Compound & Symmetry & Method & Result \\
\hline
Y2V3O9 & P21 & r2SCAN+U & ΔH_f -3.00 eV per atom \\
YMnGe & Pnma & r²SCAN & density 5.98 g/cm³; energy above the convex hull of competing phases 11 meV/atom; E_coh per atom 4.45 eV per atom; density of states at the Fermi energy 0.50 per eV per atom \\
(1 1 2) LaRhAs surface & I41md, tetragonal & the study of adsorption in HSE06+D4 (starting from r2SCAN's structures) & ΔE_ads of H (HSE06-D4) -0.72 eV; E_ads of CO (HSE06+D4) -1.90 eV; difference in adsorption energies (H minus CO) at the HSE06-D4 level 1.18 eV \\
Tl2SnCl4F2 & I4/mmm & HSE06+D3 & volume per atom 26.8 Å3/atom \\